DFT results

Ir(111), with a quarter layer of O in fcc hollows (2×2), band of the bend of CH bonded to two C and Pt (mixed with the rock of CH3 bonded to Pt; the 6th highest in wavenumber of 6 such; 3 modes per cell) at the reacting site after the step Pt(MeCp)Me3 → C9H15Pt* + H* (Pt(MeCp)Me3 dissociates at a C-H bond of the ring's methyl), 1.0 nm² cell
functional: r2SCAN+rVV10
remark: the product may have lower forms
participation of the named motion in the band: 65 %

Q³ α-cristobalite SiO2(101) surface (4.9 SiOH nm⁻²), band of the bend of CH bonded to two C and Ru (mixed with the C-C stretch of CH bonded to two C and Ru; the highest in wavenumber of 6 such; 2 modes per cell) at the reacting site after the step O-H* + RuCpEt(CO)2 → O-Ru(C5H5)(CO)2* + C2H6, A_cell = 1.6 nm²
functional: r2SCAN+rVV10
remark: the product may have lower forms
participation of the named motion in the band: 59 %

dimerized Si(100) slab (2×1 reconstruction, one terminal H per dimer atom), band of the Si-C stretch of CH bonded to two C and Si (mixed with the motion of the slab's own bonds; one mode per cell) at the reacting site after the step Si-H* + CoCp2 → Si-C5H5* + CoH(C5H5), A_cell = 1.2 nm²
functional: r2SCAN+rVV10
remark: the product may have lower forms; less sure, as it couples to atoms that were held
participation of the named motion in the band: 42 %

pristine Mo(110) slab, band of the umbrella of CH3 bonded to three Mo (mixed with the antisymmetric deformation of CH3 bonded to three Mo; one mode per cell) at the reacting site after the step GaMe3 → GaMe2* + Me*, A_cell = 1.1 nm²
functional: r2SCAN+rVV10
remark: the product may have lower forms
participation of the named motion in the band: 70 %

Ru(0001), with a quarter layer of O in hcp hollows (2×2), band of the rock of CH3 bonded to Si (mixed with the antisymmetric Si-C stretch of CH3 bonded to Si; the 3rd highest in wavenumber of 3 such; 3 modes per cell) at the reacting site after the step SiMe3(NMe2) → SiMe3* + NMe2*, A_cell = 1.0 nm²
functional: r2SCAN+rVV10
remark: the product may have lower forms
participation of the named motion in the band: 67 %

β-Si3N4(0001) functionalized with NH2 at 6.0/nm² and NH at 6.0/nm², band of the scissor of CH2 bonded to C and N (mixed with the antisymmetric deformation of CH3 bonded to C; the higher in wavenumber of 2 such; one mode per cell) at the reacting site before the step N-Hf(NH2)(NEtMe)2* + NH3 → N-Hf(NH2)2(NEtMe)* + HNEtMe (earlier: Hf(NEtMe)4 binds at N-H and loses NEtMe as HNEtMe, then NH3 replaces the grafted group's NEtMe with NH2, releasing HNEtMe), A_cell = 1.5 nm²
functional: r2SCAN+rVV10
participation of the named motion in the band: 48 %

hydroxylated monoclinic HfO2(-111) with terminal and bridging OH densities of 2.3 and 2.3 nm⁻² respectively, band of the bend of OH bonded to Al and Hf (the higher in wavenumber of 2 such; one mode per cell) at the reacting site after the step O-H* + AlEt3 → O-AlEt2* + C2H6, A_cell = 1.3 nm²
functional: r2SCAN+rVV10
remark: the product may have lower forms
participation of the named motion in the band: 76 %

pristine W(110) slab, band of the skeletal bend at C bonded to two C, N and two W (mixed with the symmetric W-C stretch of C bonded to two C, N and two W; the 3rd highest in wavenumber of 3 such; one mode per cell) at the reacting site after the step aniline → NHPh* + H* (aniline dissociates at a bond to H), A_cell = 1.1 nm²
functional: r2SCAN+rVV10
remark: the product may have lower forms
participation of the named motion in the band: 22 %

amorphous InGaZnO4 with 6.9 OH per nm², band of the rock of CH3 bonded to Al (the higher in wavenumber of 2 such; 2 modes per cell) at the reacting site before the step O-H* + O-AlMe2* → (O)2AlMe* + CH4 (earlier: AlMe3 monomer binds at O-H and loses Me as CH4), 1.2 nm² cell
functional: r2SCAN+rVV10
remark: one small patch, and a learned potential made the glass; noisy force constants
participation of the named motion in the band: 66 %